Calculated properties

MoP (P-6m2), Pd migration by the vacancy mechanism, on Mo's site, paired with a vacancy of Mo | DFT-r2SCAN (remark: a structure wasn't relaxed in its final electronic state) | Q_Bader(Pd), lowest-energy state: -0.01 e | magnetic moment of the palladium atom in the minimum-energy configuration: 0 Bohr magnetons | defect-induced volume change upon relaxation, lowest-energy state: 0.0 Å^3 | shortest Pd-P distance in the lowest-energy state: 2.49 Å | shortest Pd-Mo distance in the lowest-energy state: 3.17 Å
TiSi2 (Cmcm), Pd_i diffusion, setting with a shortest and b longest | DFT-r2SCAN | Q_Bader(Pd), lowest-energy state: -2.40 e | magnetic moment of the palladium atom in the minimum-energy configuration: 0 Bohr magnetons | defect-induced volume change upon relaxation, lowest-energy state: 25.1 Å^3 | shortest Pd-Si distance in the lowest-energy state: 2.22 Å | shortest Pd-Ti distance in the lowest-energy state: 2.80 Å
NbC (Fm-3m), Pd_i diffusion | DFT-r2SCAN | q_Bader(Pd) at the transition state: -0.24 e | m_Pd at the TS: 0 Bohr magnetons | saddle-point relaxation volume: 24.6 Å^3 | nearest palladium-carbon distance at the transition state: 1.96 Å | nearest palladium-niobium distance at the transition state: 2.25 Å
Ti2CN (I41/amd), palladium substitutional on titanium, chemically ordered alloy | DFT-r2SCAN | partial charge on palladium from Bader analysis: 0.42 e | local magnetic moment on Pd: 0 Bohr magnetons | defect relaxation volume: 3.6 Å^3 | minimum Pd-C distance: 2.03 Å | minimum Pd-N distance: 2.35 Å
interstitial Pd atom in amorphous hydrogenated silicon nitride, a-SiN:H, containing 20 at.% H, charge state 0, averaged over cells | DFT-r2SCAN (remark: the glass is a bond-switching model; the guest binds to a flaw of the glass in some cells) | Bader charge of palladium (Pd) at the beginning of the diffusion hop: -0.25 e | total spin moment at the initial state (IS) of the hop: 0.0 Bohr magnetons | minimum Pd–neighbour separation at the beginning of the migration path: 1.76 Å | distortion energy of the amorphous matrix in the initial state of migration: 2.15 eV
HfN (Fm-3m), Pd_i diffusion | DFT-r2SCAN | Q_Bader(Pd), lowest-energy state: -1.34 e | magnetic moment of the palladium atom in the minimum-energy configuration: 0 Bohr magnetons | defect-induced volume change upon relaxation, lowest-energy state: 26.3 Å^3 | shortest Pd-N distance in the lowest-energy state: 2.00 Å | shortest Pd-Hf distance in the lowest-energy state: 2.41 Å
TaSi2 (P6222), palladium substitutional on tantalum | DFT-r2SCAN | partial charge on palladium from Bader analysis: -0.50 e | local magnetic moment on Pd: 0 Bohr magnetons | defect relaxation volume: -0.7 Å^3 | minimum Pd-Si distance: 2.60 Å | minimum Pd-Ta distance: 3.24 Å
V2N (P-31m), palladium interstitial | DFT-r2SCAN | partial charge on palladium from Bader analysis: -1.38 e | local magnetic moment on Pd: 0 Bohr magnetons | defect relaxation volume: 19.7 Å^3 | minimum Pd-V distance: 2.24 Å
Ta (Im-3m), Pd on Ta's site at the top of the slip by 1/2[1-11] on (110) | DFT-r2SCAN | net atomic charge of Pd from Bader analysis, site nearest the fault plane: -1.33 e | distance between palladium and its closest atom, for Pd on the site nearest the fault plane: 2.776 Å | Bader charge of Pd far from the fault: -1.33 e | Pd nearest-neighbour distance far from the fault plane: 2.868 Å | relaxation volume far from the fault: -3.9 Å^3